Within PW91, an ultrathin sheet of WMoS₂Se₂ (both in-plane lattice constants changed by +2.25%) is found to have a hole conductivity effective mass (directional harmonic mean) of 2.309 mₑ, a strain energy Es of 13.37 meV per atom and a mean in-plane stress (σxx + σyy)/2 (negative in compression) of 3.130 N/m. Within LDA, CaPbHf₂O₆ in Amm2 is found to have a hole conductivity effective mass (directional harmonic mean) of 0.646 mₑ. In5AlP6 in Pm (+2% biaxial strain in the (001) plane) was studied in mBJ, where its hole conductivity effective mass (directional harmonic mean) equals 0.281 mₑ. Within mBJ, InGa₂Sb₃ in Imm2 is found to have a hole conductivity effective mass (directional harmonic mean) of 0.087 mₑ. ordered In₀.₅Ga₀.₅N in Cm (uniaxial strain ∥ [001]: -3%) was studied in revPBE+D3(BJ), where its hole conductivity effective mass (directional harmonic mean) equals 0.214 mₑ. ordered Cs₀.₂₅K₀.₇₅Cl in R3̄m was studied in PBE, where its hole conductivity effective mass (directional harmonic mean) equals 1.880 mₑ. Within PBEsol, In₂AlN₃ in C2/c (remark: doubtful) is found to have a hole conductivity effective mass (directional harmonic mean) of 0.756 mₑ. MgCdZnO3 in P3m1 (+1.5% uniaxial strain along [1-100], other dimensions held) was studied in PBE (remark: doubtful), where its hole conductivity effective mass (directional harmonic mean) equals 1.145 mₑ. Within PBEsol, In₃Ga₂AlN₆ in P3m1 (remark: doubtful: the differences between the cells may be largely numerical noise or rounding) is found to have a hole conductivity effective mass (directional harmonic mean) of 0.249 mₑ. antifluorite potassium telluride was studied in r2SCAN (remark: doubtful), where its hole conductivity effective mass (directional harmonic mean) equals 2.662 mₑ. SrPbSnTiO₆ in I4̄ (+1.5% (100) biaxial strain, out-of-plane dimension fixed) was studied in LDA, where its hole conductivity effective mass (directional harmonic mean) equals 1.232 mₑ, its strain energy Es equals 6.754 meV per atom and its mean biaxial stress (tension positive) equals 5.951 GPa. ordered SnS₁.₇₅Se₀.₂₅ in Cm ((100) biaxial strain, ε = -1.5%) was studied in PBE+D3(BJ) (remark: doubtful), where its hole conductivity effective mass (directional harmonic mean) equals 0.517 mₑ. rock salt potassium fluoride (pressure: 8 GPa) was studied in optB88-vdW (remark: doubtful), where its hole conductivity effective mass (directional harmonic mean) equals 2.286 mₑ. Within LDA, Mo2Se3Te in Pmm2 (-2.25% biaxial strain in the (010) plane) is found to have a hole conductivity effective mass (directional harmonic mean) of 0.623 mₑ. ordered Ge₀.₇₅Si₀.₂₅O₂ in C2/m (uniaxial strain ∥ [001]: -1%) was studied in PBE, where its hole conductivity effective mass (directional harmonic mean) equals 1.353 mₑ, its strain energy Es equals 0.621 meV per atom and its axial stress under uniaxial loading (tensile positive) equals -2.067 GPa. CsAuCuBr₃ in Ama2 was studied in PBE (remark: doubtful), where its hole conductivity effective mass (directional harmonic mean) equals 6.545 mₑ. Within vdW-DF-cx, tungsten trioxide in Cmcm (+2.4% (010) biaxial strain, out-of-plane dimension fixed) (remark: doubtful) is found to have a hole conductivity effective mass (directional harmonic mean) of 1.681 mₑ. Within PBE, MgZnSn₂O₆ in R3 is found to have a hole conductivity effective mass (directional harmonic mean) of 2.162 mₑ. Zr3Si3N8 in R3 was studied in PBE (remark: doubtful), where its hole conductivity effective mass (directional harmonic mean) equals 1.904 mₑ. SrSeO4 in F-43m (on the lattice of BaSeO4) was studied in PBE (remark: doubtful), where its hole conductivity effective mass (directional harmonic mean) equals 2.140 mₑ. Within RPBE, AlLuO3 in P-3m1 is found to have a hole conductivity effective mass (directional harmonic mean) of 1.010 mₑ. Within PBE+rVV10L, CsTlIBr in P4/mmm is found to have a hole conductivity effective mass (directional harmonic mean) of 0.597 mₑ. LuSc₅Ta₂O₁₄ in C2 was studied in PBEsol, where its hole conductivity effective mass (directional harmonic mean) equals 1.775 mₑ. ordered CdS₀.₅Se₀.₅ in R3m was studied in PBE+D3, where its hole conductivity effective mass (directional harmonic mean) equals 0.205 mₑ. As measured, unstrained ZnS (phase not stated) has a hole mass of 0.59 m_e. Within LDA, 4H-zinc sulfide ((0001) biaxial strain, ε = +0.75%) is found to have a hole conductivity effective mass (directional harmonic mean) of 0.373 mₑ, a strain energy Es of 1.133 meV per atom and a mean biaxial stress (tension positive) of 1.265 GPa. rutile germanium dioxide in P4₂/mnm ((001) biaxial strain, ε = -1%) was studied in PBE+D3(BJ)-ATM, where its hole conductivity effective mass (directional harmonic mean) equals 1.316 mₑ, its strain energy Es equals 2.051 meV per atom and its mean biaxial stress (tension positive) equals -3.569 GPa. Th₂CeO₆ in Immm (uniaxial strain ∥ [001]: +1.6%, transverse dimensions constant) was studied in PBEsol (remark: doubtful), where its hole conductivity effective mass (directional harmonic mean) equals 1.272 mₑ. Within rSCAN, HfSnO₄ in Cmmm (uniaxial strain ∥ [010]: -2%) is found to have a hole conductivity effective mass (directional harmonic mean) of 1.628 mₑ. NaLiNb₂O₆ in R3 (uniaxial strain ∥ [0001]: -2.4%, transverse dimensions constant) was studied in PBEsol, where its hole conductivity effective mass (directional harmonic mean) equals 2.485 mₑ, its strain energy Es equals 4.605 meV per atom and its axial stress under uniaxial loading (tensile positive) equals -5.194 GPa. ZnSn3O4 in P4mm (at 4.5 GPa) was studied in rVV10, where its hole conductivity effective mass (directional harmonic mean) equals 1.335 mₑ. W4Se5Te3 in Cm was studied in rev-vdW-DF2, where its hole conductivity effective mass (directional harmonic mean) equals 0.930 mₑ. Experiment gives unstrained Sb2Te3 (R-3m) a hole mass of 0.34 m_e (lower valence band, pocket principal axis m2). Within LDA, antimony telluride in Pnma (+3% (100) biaxial strain, out-of-plane dimension fixed) (remark: doubtful) is found to have a hole conductivity effective mass (directional harmonic mean) of 0.399 mₑ.